DFT results

| Formula | Symmetry | Functional | Calculated band gap [eV] |
|---|---|---|---|
| ScMgRhSn | F-43m | HSE06 | 0.53 |
| SrScRh₂ | P4/mmm | r2SCAN | 0.00 |